First-principles data

Ca2CuAl7 (P4mm, tetragonal), neutral Ca vacancy (next to 16 Al), 40-atom cell by DFT-PBEsol → mean outward shift of the defect site's first shell of neighbours -0.032 Å, largest shift of a host atom 0.114 Å
gallium monoarsenide (P3m1, trigonal), neutral Ga vacancy, 36-atom cell by DFT-PBE → mean outward shift of the defect site's first shell of neighbours -0.179 Å, largest shift of a host atom 0.321 Å
Sn6S3SeTe2 (P-1, triclinic), neutral Se antisite on the S site (site 2 of 2), 24-atom cell by DFT (LDA) → mean outward shift of the defect site's first shell of neighbours 0.057 Å, largest shift of a host atom 0.059 Å
MoSBr (F-43m, cubic), neutral S vacancy, 24-atom cell by DFT-PBE → mean outward shift of the defect site's first shell of neighbours -0.075 Å, largest shift of a host atom 0.101 Å
Cd6S5Se (P3m1, trigonal), neutral Cd vacancy (site 6 of 6), 36-atom cell by DFT-PBEsol → mean outward shift of the defect site's first shell of neighbours -0.276 Å, largest shift of a host atom 0.292 Å
ordered PbHf0.5Ti0.5O3 (Pmm2, orthorhombic), neutral O vacancy (next to 1 Hf and 1 Ti), 40-atom cell by DFT-PBEsol → mean outward shift of the defect site's first shell of neighbours 0.117 Å, largest shift of a host atom 0.209 Å
ordered WS1.5Se0.5 (P3m1, trigonal), neutral W vacancy (next to 6 S), 24-atom cell by PBE+D3(BJ) → mean outward shift of the defect site's first shell of neighbours 0.014 Å, largest shift of a host atom 0.089 Å
Cu3TeS3Cl (R3m, rhombohedral), neutral Te vacancy, 32-atom cell by DFT-r2SCAN → mean outward shift of the defect site's first shell of neighbours -0.207 Å, largest shift of a host atom 0.536 Å
ordered MoS0.5Se0.5Te (P3m1, trigonal), neutral Se antisite on the Te site (site 1 of 2), 24-atom cell by PBE+D3(BJ) → mean outward shift of the defect site's first shell of neighbours -0.035 Å, largest shift of a host atom 0.035 Å
Cd2ZrO4 (Fd-3m), neutral O vacancy, 28-atom cell by DFT-PBE → mean outward shift of the defect site's first shell of neighbours -0.099 Å, largest shift of a host atom 0.236 Å
Ga6P5As (P3m1, trigonal), neutral P vacancy (site 3 of 5), 36-atom cell by DFT-PBEsol → mean outward shift of the defect site's first shell of neighbours -0.236 Å, largest shift of a host atom 0.322 Å
zinc-blende gallium mononitride (F-43m, cubic), neutral Ga vacancy, 32-atom cell by DFT-PBE → mean outward shift of the defect site's first shell of neighbours 0.199 Å, largest shift of a host atom 0.199 Å
rock-salt BaS (Fm-3m), neutral S vacancy, 32-atom cell by DFT-PBEsol → mean outward shift of the defect site's first shell of neighbours 0.073 Å, largest shift of a host atom 0.073 Å
BaTi2As2O (P4/mmm, tetragonal), neutral As vacancy, 24-atom cell by DFT-PBE → mean outward shift of the defect site's first shell of neighbours 0.101 Å, largest shift of a host atom 0.137 Å
ordered PtGe0.5Si0.5 (Pmma, orthorhombic), neutral Si antisite on the Pt site (next to 2 Ge and 4 Si), 32-atom cell by DFT-PBEsol → mean outward shift of the defect site's first shell of neighbours -0.013 Å, largest shift of a host atom 0.184 Å
ordered Sb2Se0.5Te2.5 (P-1, triclinic), neutral Se antisite on the Sb site (next to 1 Se and 5 Te), 30-atom cell by DFT-PBEsol → mean outward shift of the defect site's first shell of neighbours 0.012 Å, largest shift of a host atom 0.209 Å